Computed values

| Compound | Space group | System | Functional | Remark | Result |
|---|---|---|---|---|---|
| diamond cubic Si | Fd-3m | As on Si's site next to a vacancy of Si, net spin 1 μB at charge 0 and 0 μB at charge -1 | HISS | the spin is unsure; such values missed their lab check | vertical photoionization energy (electron release from charge -1) 0.69 eV; vertical emission energy if radiative (hole capture at charge -1) 0.73 eV; vertical photoionization energy (hole release from charge 0) 1.41 eV |
| α-aluminium oxide | - | chlorine–vacancy complex (Cl(O)–V(Al)), charge -1, spin 1/2, about C1 symmetry, nucleus: O with 4 Al at 1.85 to 2.08 Å, 2.31 Å from the atom with the most spin | r2SCAN on HSE06 geometries | - | quadrupole coupling eQVzz/h of ¹⁷O 3.03 MHz; net spin on the atom (in its Voronoi cell) 0.119 electrons |
| isolated neutral I–Hg atom pair | - | lowest electronic state found | scalar-relativistic r2SCAN | - | highest occupied orbital energy (0.4 Å apart) -4.07 eV; highest occupied orbital energy (0.45 Å apart) -3.69 eV; highest occupied orbital energy (0.5 Å apart) -3.68 eV; highest occupied orbital energy (0.6 Å apart) -3.84 eV; highest occupied orbital energy (0.7 Å apart) -2.41 eV; highest occupied orbital energy (0.8 Å apart) -2.15 eV |
| CH2C(O)CHCHCH adsorbed on Mo(110) | - | - | rev-vdW-DF2 | - | shortest bond from adsorbate C to surface Mo 2.17 Å; shortest bond from adsorbate H to surface Mo 2.04 Å; shortest bond from adsorbate O to surface Mo 2.12 Å; C-H bond length within the adsorbate 1.15 Å; longest C-C bond length within the adsorbate 1.46 Å; C-O bond length within the adsorbate 1.37 Å |
| interstitial O at the asymmetric 104° grain boundary (2 -3 5)/(-1 0 -1) in MnP-type NiSi | - | site ranked 3 of 156 from the most stable by a learned potential, 0.79 solute atoms per nm² | PBEsol + Landauer transport | the same calculation in r2SCAN missed its lab check on pure metals' clean boundaries; the solute changed the boundary's structure; may depend on the cell's size; may not be converged | specific resistance added to the clean boundary's -0.191 fΩ m²; specific resistance 1.66 fΩ m²; mean electron reflection probability (incident from the (2 -3 5) grain) 48.2 %; mean electron reflection probability (incident from the (-1 0 -1) grain) 52.1 %; Landauer conductance per area 0.3025 ×10¹⁵ S/m² |
| gas-phase dissociative electron attachment e⁻ + HfMeCl → HfCl⁻ + CH3 | - | - | ωB97M-V//ωB97X-D3(BJ) | not checked against measurements | thermochemical threshold energy at 0 K 2.75 eV |
| low-density a-InGaZnO₄ (ρ = 5.24 g/cm³) | - | O atom (bonded to 2 In, 1 Ga and 1 Zn; 3.83 Å from the defect) at an O vacancy holding one H (charge -1; as H on metal; the missing O was bonded to 2 In and 1 Ga; nearest metals Ga at 1.8 Å, In at 2.2 Å, In at 2.5 Å, Ga at 3.2 Å and In at 3.5 Å) | LAK on r2SCAN geometries | such values missed their lab check; a learned potential made the glass; metals trap two of the electrons, and in HSE06 such forms are almost never as stable as charge +1; includes a lasting rearrangement of the glass | quadrupole coupling C_Q of ¹⁷O -2.58 MHz |
| gas-phase dissociative ionization e⁻ + MgMe → Mg + CH3⁺ + 2 e⁻ | - | - | ωB97M-V//ωB97X-D3(BJ) | not checked against measurements | thermochemical threshold energy at 0 K 10.66 eV |
| surface reaction HCOOH_ads → CHOH_ads + O_ads on Ru(0001) with 5.9 × 10¹⁴ cm⁻² of preadsorbed CO | - | 1.02 nm² cell | rev-vdW-DF2 | this method missed its lab check on clean surfaces' barriers | activation barrier from the adsorbed reactant 0.96 eV; energy of the transition state less that on the clean surface, both relative to the gas 0.17 eV |
| elementary step SiHI₂* + * → SiI₂* + H* on NbSi₂(10-12) with Si termination | - | - | harmonic transition-state theory on optB88-vdW//rev-vdW-DF2 | the same calculation in rev-vdW-DF2 missed its lab check on barriers; the surface itself rearranges | log10 of the backward rate constant in s⁻¹ (300 °C, per site at unit coverages) 8.8 |
| aqueous equilibrium [Fe(H2O)6]³⁺ + C6H5O7³⁻ ⇌ [Fe(C6H5O7)(H2O)3] + 3 H2O | - | ligand, in any protonation state: citrate | LC-ωPBE-D3(BJ)/SMD//B3LYP-D4 with no outer waters | the same calculation in ωB97M-V/SMD missed its lab check; the method's mean absolute error on like measurements is 8.8 log units | log10 of the binding constant at 25 °C 41.8 |
| elementary step HCO* + * → CO* + H* on Ir(111) | - | - | r2SCAN+rVV10//rev-vdW-DF2 | the same calculation in rev-vdW-DF2 missed its lab check | activation barrier from the adsorbed reactant 0.61 eV |
| Cu (copper) | Fm-3m | one argon atom captured by a single vacancy, Ar next to 12 Cu | r²SCAN | not checked against measurements; the small cell strains the interstitial, raising its energy | binding energy of interstitial Ar to the vacancy (positive if they attract, without zero-point energy) 4.31 eV; binding energy of interstitial Ar to the vacancy (positive if they attract, with zero-point energy) 4.31 eV |
| amorphous HfO₂ with a surface OH density of 6.7 nm⁻² | - | Cl atom (in Cl4MoO; bonded to Mo, and to Hf of the surface) of reacted MoOCl4 (split into Cl3MoO (on O) and Cl (on Hf)), coverage 0.84 per nm² | PBEsol ΔSCF on r2SCAN+rVV10 geometries | not checked against measurements; one small patch, and a learned potential made the glass; other products may be lower | core-level Cl 2p3/2 binding-energy shift (relative to Cl bonded to Mo in gaseous MoOCl4) -2.98 eV |
| gas-phase reaction WCl5(SMe) → WCl5 + SMe | - | - | ωB97M-V//PBE0-D3(BJ) | not checked against measurements; unsure, as CCSD(T) disagrees; spin-orbit coupling is treated only roughly | bond dissociation enthalpy at 298 K 110.2 kJ/mol; Gibbs energy of reaction at 298 K and 1 bar 61 kJ/mol; Gibbs energy of reaction at 500 K and 1 bar 28 kJ/mol; Gibbs energy of reaction at 700 K and 1 bar -5 kJ/mol |
| glassy HfF₄ | - | reaction Hf* + 4 F* + 3 HCl(g) → Hf vacancy + HfFCl3(g) + 3 HF(g) at a top Hf atom (originally bonded to 6 F), 1.39 nm² cell | ωB97M-V//r2SCAN+rVV10 | r2SCAN+rVV10 missed its lab check on which materials etch; one site of one small amorphous model | overall reaction energy per atom removed 3.61 eV |
| Ca₂Au₂Pb | P4/mbm | r2SCAN structure | r2SCAN + spin-orbit coupling + Boltzmann transport with a constant mean free path | not checked against measurements | transverse orbital magnetoresistance Δρ/ρ (averaged over three axes, with field times mean free path at 100 T nm) 2.0 %; transverse orbital magnetoresistance Δρ/ρ (averaged over three axes, with field times mean free path at 1000 T nm) 42 %; longitudinal orbital magnetoresistance Δρ/ρ (averaged over three axes, with field times mean free path at 100 T nm) 0.38 %; longitudinal orbital magnetoresistance Δρ/ρ (averaged over three axes, with field times mean free path at 1000 T nm) 5.5 % |
| aqueous species Zn(OH)₃(H₂O)⁻ | - | tetrahedral, singlet | B3LYP-D4/C-PCM with 12 explicit outer waters | - | mean bond length from Zn to hydroxide 1.960 Å; mean bond length from Zn to water 2.111 Å; mean number of hydrogen bonds donated to the outer waters 4.3; mean number of hydrogen bonds accepted from the outer waters 6 |
| gas-phase ion-pair formation e⁻ + EtPO3H2 → CH3CH2P(O)OH⁺ + OH⁻ + e⁻ | - | parent molecule: ethylphosphonic acid | CCSD(T)//ωB97X-D3(BJ) | not checked against measurements | thermochemical threshold energy at 0 K 10.72 eV |
| gaseous SiF3(NH2) | - | name: aminotrifluorosilane | ωB97M-V//ωB97X-D3(BJ) | - | change in the cation's energy on relaxing from the neutral's geometry -0.76 eV |
| 4H-SiC | P63mc | Mn on Si's site, 4H polytype, quasi-cubic (k) Si site, charge +1, 2 unpaired electrons | PBEsol | from a small supercell, whose images affect the defect strongly | on-site force constant of Mn (softest direction) 20.5 eV/Å²; on-site force constant of Mn (intermediate direction) 22.6 eV/Å²; on-site force constant of Mn (stiffest direction) 22.6 eV/Å² |
| the gas-phase dissociative ionization e⁻ + IrO2(OH) → IrO(OH)⁺ + O + 2 e⁻ | - | - | PBE0-D3(BJ)//ωB97X-D3(BJ) | not checked against measurements | thermochemical threshold energy at 0 K 14.13 eV |
| gas-phase reaction SiCpF3 → SiF3 + Cp | - | - | a collision-limit estimate on ωB97M(2)//PBE0-D3(BJ) | not checked against measurements | log10 of an upper bound on the high-pressure rate constant in s⁻¹ (200 °C) -18.6; log10 of an upper bound on the high-pressure rate constant in s⁻¹ (300 °C) -11.9; log10 of an upper bound on the high-pressure rate constant in s⁻¹ (400 °C) -7.2 |
| gaseous SiCl3(acac) | - | name: (acetylacetonato)trichlorosilane | ωB97X-D3(BJ) | - | zero-point energy 3.281 eV |
| SiGe (space group F-43m) doped with 3.7×10²⁰ cm⁻³ Tl occupying 1.56% of the Ge sublattice | - | ordered alloy, periodic array of neutral dopants, at the undoped r2SCAN lattice, no spin-orbit coupling | LAK on r2SCAN geometries | not checked against measurements | Fermi level below the valence band edge (undoped host with as many holes in rigid bands) 0.187 eV; density of states at the Fermi level (undoped host with as many holes in rigid bands) 3.1e+21 per eV per cm³ |
| tetragonal (P42/nmc) ZrO2 | - | clamped to the polar phase's (101) plane at +3% biaxial strain, in its own lowest orientation | r2SCAN+rVV10 | the tetragonal cell is distorted, and is tetragonal only on average | effective coordination number of Zr 6.4; mean bond length of Zr 2.143 Å; effective coordination number of O 3.2; mean bond length of O 2.147 Å |
| hydroxyl-terminated wurtzite ZnO(0001) with bridging OH at a surface density of 5.6 nm⁻² | - | reacted GaMe3 (split into C2H6Ga (on O) and CH3 (on Zn)), coverage 0.92 per nm² | r2SCAN on r2SCAN+rVV10 geometries | the slab has an unscreened polarization field; other products may be lower | shift of the vacuum level by the adsorbate (relative to the adsorbate-free surface) 1.06 eV |
| α-quartz silicon(IV) oxide | P3₂21 | carbon–magnesium complex (C(Si)–Mg(Si)), charge -1, spin 1/2, about C1 symmetry, nucleus: O with 2 Si at 1.61 to 1.62 Å, 2.52 Å from the atom with the most spin | r2SCAN on HSE06 geometries | in a test radical the isotropic part was over 25% off the all-electron value | isotropic ¹⁷O hyperfine coupling a -20.0 MHz; axial ¹⁷O hyperfine coupling b (A∥ = a + 2b) -10.5 MHz |
| a-InGaZnO (In:Ga:Zn = 1:1:2) | - | O atom (bonded to 1 In, 1 Ga and 1 Zn; to 2 In, 1 Ga and 1 Zn without the defect; 2.19 Å from the defect) at an O vacancy (charge +2; the missing O was bonded to 1 In, 1 Ga and 2 Zn; nearest metals Zn at 1.7 Å, In at 2.3 Å, Ga at 2.5 Å, Zn at 3.1 Å and Zn at 3.3 Å) | r²SCAN | such values missed their lab check; a learned potential made the glass; includes a lasting rearrangement of the glass | quadrupole coupling C_Q of ¹⁷O 4.42 MHz; field-gradient asymmetry η 0.77 |
| a-InGaZnO (In:Ga:Zn = 5:1:3) | - | O atom (neighbours Zn at 1.98 Å (which has 4 O), In at 2.12 Å (5 O), In at 2.17 Å (5 O), In at 2.26 Å (6 O)), defect-free, quenched sample 4, 1 eV broadening, energy scale calibrated to ZnO's measured peak | LAK with a full core hole on r2SCAN geometries | not checked against measurements; a learned potential made the glass | peak cross-section of the O K-edge absorption (1st of 2 peaks) 1.12 Mb; peak cross-section of the O K-edge absorption (2nd of 2 peaks) 0.63 Mb |
| gas-phase dissociative electron attachment e⁻ + AsMe2(iPr) → AsMe(iPr) + CH3⁻ | - | - | ωB97M-V//ωB97X-D3(BJ) | not checked against measurements | thermochemical threshold energy at 0 K 2.73 eV |
| a-InGaZnO (In:Ga:Zn = 2:2:1) | - | Zn atom (bonded to 5 O; 2.50 Å from the defect) at interstitial H (charge +1; as a hydroxyl; nearest metals Ga at 2.3 Å, Ga at 2.3 Å, Zn at 2.4 Å, Zn at 2.5 Å and In at 2.6 Å) | LAK on r2SCAN geometries | such values missed their lab check; a learned potential made the glass; includes a lasting rearrangement of the glass | quadrupole coupling C_Q of ⁶⁷Zn -22.8 MHz |